crystal, system, theory, remark, result
bare a-InGaZnO4, "reaction NH3 → NH2* + H* (dissociative adsorption), cell area 1.16 nm²", r2SCAN+rVV10, not checked against measurements; one patch of a glass that a learned potential made, "binding energy of the reactant to the surface (negative if bound) -1.66 eV; relative energy of the product (non-interacting reactants taken as zero) -1.41 eV; reaction energy (from the separated reactants to the product, at the best site found) -1.63 eV"
GaN(10-10) surface passivated with one fluorine atom on every top-layer gallium and one hydrogen atom on every top-layer nitrogen, "etch step *NH + HCl(g) → Cl (on 1 Ga) + *NH-H (HCl splitting its H-Cl bond), cell area 0.99 nm²", HSE06-D3(BJ)//r2SCAN+rVV10, not checked against measurements, adsorption energy ΔE_ads of the unreacted species (more negative = more strongly bound) -0.48 eV; E_rxn (product minus isolated reactants) 0.95 eV
4H-SiC(0001) with all other sites capped by H, "reaction B(CH3)3(g) → B(CH3)2* + CH3* (dissociative adsorption) at two neighbouring top atoms (bare Si and bare Si), 0.98 nm² supercell", rev-vdW-DF2//r2SCAN+rVV10, not checked against measurements; its electronic state is in doubt, E_ads of the unreacted molecule (negative = bound) -0.89 eV; energy change on going from the separated reactants to the product -2.58 eV
clean (010) facet of β-Ga2O3, "ligand transfer O* + PCl3 → O-PCl2* + Cl*, which hands Cl to a top Ga atom (originally bonded to 3 O), 1.37 nm² supercell", rev-vdW-DF2//r2SCAN+rVV10, "not checked against measurements; the surface is metastable, as it has a lower form", "adsorption energy E_ads prior to reaction, with negative values for exothermic adsorption -1.04 eV; energy change from the separated reactants to the product -3.03 eV"
hydroxylated (0001) surface of α-Al2O3 with a bridging OH density of 15.3 nm⁻², "reaction O-H* + AlMe3 → O-AlMe2* + CH4 (first ligand exchange), 1.37 nm² supercell", RPBE//r2SCAN+rVV10, not checked against measurements, "E_ads of the unreacted molecule (negative = bound) -0.39 eV; E(separated products) − E(separated reactants) -1.59 eV; reaction energy ΔE, separated reactants → adsorbed products (before desorption) -1.47 eV; product desorption energy -0.12 eV"
"OH-terminated SiO2(101) (α-cristobalite, single silanols, 4.9 OH nm⁻²)", "etch step (*O)3SiBr + HCl(g) → (*O)2SiBrCl + *OH (HCl breaking the Si-O back bond), cell area 1.63 nm²", rev-vdW-DF2//r2SCAN+rVV10, not checked against measurements, adsorption energy ΔE_ads of the unreacted species (more negative = more strongly bound) -0.32 eV; E_rxn (product minus isolated reactants) 0.93 eV; relative energy of the product at the best site found (separated reactants as zero) 0.10 eV
"fluorinated monoclinic ZrO2(-111), with 18.0 F per nm²", "etch step *ZrF4 + HF(g) → *ZrF4-F + H (on 1 O) (HF splitting its H-F bond), at a site with one Zr that starts bonded to O at 1.97, O at 1.99, O at 2.24, F at 2.02, F at 2.07, F at 2.16 and F at 2.36 Å, 1.33 nm² cell", r2SCAN+rVV10, "not checked against measurements; the surface is metastable, as it has a lower form", adsorption energy ΔE_ads of the unreacted species (more negative = more strongly bound) -0.79 eV
AlN(10-10) surface terminated by one OH per top-layer Al and one H per top-layer N, "reaction O-H* + HfCl4 → O-HfCl3* + HCl (first ligand exchange), 0.93 nm² supercell", RPBE//r2SCAN+rVV10, not checked against measurements, E_ads of the unreacted molecule (negative = bound) -0.61 eV
"TiO2 (anatase, clean (101) surface)", "reaction HfCl4 → HfCl3* + Cl* (dissociative adsorption), 1.16 nm² supercell", HSE06-D3(BJ)//r2SCAN+rVV10, not checked against measurements, "E_ads of the unreacted molecule (negative = bound) -2.90 eV; energy change on going from the separated reactants to the product -2.13 eV; energy change from the separated reactants to the product, at the best site located -2.39 eV"
(111) surface of silicon with one H atop every top-layer Si atom, "etch step (*Si)SiH2(OH) + HF(g) → *SiH + SiH2F(OH)(g) (HF breaking the last Si-Si back bond), 1.15 nm² supercell", ωB97M-V//r2SCAN+rVV10, not checked against measurements, "adsorption energy E_ads prior to reaction, with negative values for exothermic adsorption -0.40 eV; energy of reaction between the separated reactants and the separated products -1.31 eV; reaction energy before product desorption, relative to the separated reactants -1.52 eV; E_des of the gaseous product 0.21 eV"
Ge(100)-(2×1):Br with one Br per dimer atom, "etch step (*Ge)2GeBr2 + HBr(g) → (*Ge)GeBr3 + *GeH (HBr breaking the Ge-Ge back bond; once the site has reacted with 1 Br2), cell area 1.28 nm²", HSE06-D3(BJ)//r2SCAN+rVV10, not checked against measurements; includes the strain of a crowded layer; one ligand starts as a bridge to another atom, adsorption energy ΔE_ads of the unreacted species (more negative = more strongly bound) -0.24 eV; relative energy of the product at the best site found (separated reactants as zero) 0.62 eV
"Ge0.875Sn0.125 (001) 2x1, clean, fully strained to Ge, in-plane strain −1.9%", "reaction SiH4(g) → SiH3* + H* (dissociative adsorption) at the two atoms of one dimer (bare Ge and bare Ge), 2.56 nm² supercell", HSE06-D3(BJ)//r2SCAN+rVV10, not checked against measurements; one random arrangement of the alloy, E_ads of the unreacted molecule (negative = bound) -0.47 eV; energy change on going from the separated reactants to the product -1.56 eV
β-Si3N4(0001) with 6.0 NH2 and 6.0 NH per nm², "etch step (*N)SiF3 + PF5(g) → *N(PF4) + SiF4(g) (PF5 breaking the last Si-N back bond; once the site has reacted with 2 HF; the site also has a dative bond), 1.50 nm² cell", rev-vdW-DF2//r2SCAN+rVV10, not checked against measurements; the reference surface relaxed to a lower form, "adsorption energy E_ads prior to reaction, with negative values for exothermic adsorption -0.22 eV"
"F-covered monoclinic HfO2(-111), 18.3 F atoms/nm²", "ligand transfer F* + SiCl3(CH3) → Cl* + SiFCl2(CH3), which hands Cl to a top Hf atom (originally bonded to 5 F and 3 O), 1.31 nm² supercell", HSE06-D3(BJ)//r2SCAN+rVV10, "not checked against measurements; the starting site has a lower form; the surface is metastable, as it has a lower form", "adsorption energy E_ads prior to reaction, with negative values for exothermic adsorption -0.60 eV; reaction energy before product desorption, relative to the separated reactants -0.35 eV; net reaction energy including product desorption, relative to the separated reactants, for the lowest-energy surface form found -0.14 eV"
clean Si(001)-(2×1) with a top layer of Ge, "reaction Si2H6(g) → SiH3* + SiH3* (dissociative adsorption; the two halves go to neighbouring atoms of two dimers in one row) at whichever two nearby dimer atoms give the lowest path (bare Ge and bare Ge), 2.36 nm² supercell", rev-vdW-DF2//r2SCAN+rVV10, not checked against measurements, "E_ads of the unreacted molecule (negative = bound) -0.51 eV; energy change on going from the separated reactants to the product -1.50 eV; energy change from the separated reactants to the product, at the best site located -1.72 eV"
HfF4(100) with an extra HfF4 formula unit, "ligand transfer F* + Si(CH3)4 → CH3* + SiF(CH3)3, which hands CH3 to the added Hf atom (originally bonded to 6 F), 1.52 nm² supercell", rev-vdW-DF2//r2SCAN+rVV10, not checked against measurements, "adsorption energy E_ads prior to reaction, with negative values for exothermic adsorption -0.31 eV; energy of reaction between the separated reactants and the separated products 0.78 eV; reaction energy before product desorption, relative to the separated reactants -0.07 eV; E_des of the gaseous product 0.86 eV"